Simulation summary

crystal & symmetry & case & theory & calculated band gap [eV] \\
\hline
VSi2O6(001) surface & C2/c & 5.0 Å thick film & PBEsol+DMFT & 0.67 \\
silver nitrate (AgNO3) & P2_12_12 & (001)-oriented surface, 10.2 Å thick film & HSEsol & 4.05 \\
UFeSi(010) surface & Pnma & 5.8 Å thick film & DFT (LDA) & 0.00 \\
Ca2Ag & P-62m & (10-10) surface, 21.2 Å film & r²SCAN+SOC & 0.00 \\